DFT results

crystal	symmetry	theory	result
Au1 N1 Sr6	C2/m	r2SCAN+rVV10	magnetization M 0.1 μ_B/atom
F4 Sn1 Zn1	C2/c	HSE06 hybrid DFT	calculated smallest direct gap 4.51 eV; calculated band gap with SOC 4.16 eV; calculated spin-orbit-corrected direct band-gap energy 4.49 eV
YPd3Al2	P63/mmc	r2SCAN meta-GGA	unscreened plasma energy of the conduction electrons 5.16 eV; minimum Drude plasma frequency over polarization directions 4.32 eV; position of the lowest plasmon resonance 14.20 eV; plasmonic quality factor −ε_1/ε_2 at 633 nm 0.29; solar absorptance at zero transmittance 36 %; visible light transmittance of a 10 nm film 41 %
Br6 Cu1 Mn1	C2/m	r2SCAN+U+rVV10	average QTAIM charge of Cu 0.82 e; average QTAIM charge of Mn 1.43 e; average QTAIM charge of Br -0.37 e
C13H13CuKN2O3S	P-1	r2SCAN+rVV10 shifted to the HSE06 gap	direct optical absorption onset E_onset at 1 μm⁻¹ 3.82 eV; calculated absorption edge offset above E_g 0.76 eV; direct optical absorption onset E_onset at 10 μm⁻¹ 3.99 eV; direct contribution to the absorption coefficient at 589 nm 0.00 per μm; photovoltaic efficiency limit of a 0.5 μm film from direct optical transitions 0.9 %
Br8 Ge1 K3 Tl3	R-3m	r2SCAN+rVV10	energy above the hull (EAH) 45 meV per atom; E_coh 2.97 eV/atom; calculated density 4.32 g/cc; formation energy with SOC -1.219 eV/atom
Ca1 In4 Mg3	P4/mmm	r2SCAN meta-GGA	Ca-site V_zz -0.23 ×10²¹ V/m²; EFG asymmetry parameter η at the Ca site 0.00; absolute value of the nuclear quadrupole coupling constant of calcium 0.228 MHz; highest pure quadrupole resonance frequency of calcium 0.049 MHz; In-site V_zz 2.29 ×10²¹ V/m²; EFG asymmetry parameter η at the In site 0.54
Ag1 Ba1 Pd1 Sr1	F-43m	r2SCAN meta-GGA	imaginary dielectric function ε_2 (interband only) at 3 eV 8.9; imaginary dielectric function ε_2 (interband only) at 5 eV 3.0
Al1 Co2 Cu2 Ga1 Ti2	P-4m2	r2SCAN meta-GGA	magnetization M 0.0 μ_B/atom
Ga1 Ni6 Sn1	P4/mmm	r2SCAN meta-GGA	ρλ along the worst axis 41.0 ×10⁻¹⁶ Ω m²
Li3PaO4	I4/mmm	r2SCAN meta-GGA	m_h (∥ ab) 3.5 m_0; hole effective mass along the c axis 0.92 m_0
(NH3OH)3PO4	R3c	r2SCAN+rVV10	2p-projected electron count per N site in the occupied bands 3.6; centre of gravity of the occupied N 2p states with respect to the top of the valence band -7.47 eV; 1s-projected electron count per H site in the occupied bands 0.4; centre of gravity of the occupied H 1s states with respect to the top of the valence band -7.28 eV; 3p-projected electron count per P site in the occupied bands 1.1; centre of gravity of the occupied P 3p states with respect to the top of the valence band -4.41 eV